First-principles data

With SCAN+rVV10, we obtain for Sc4HgAs4Se (#160) an orientationally averaged effective hole mass (harmonic average) of 0.595 m₀.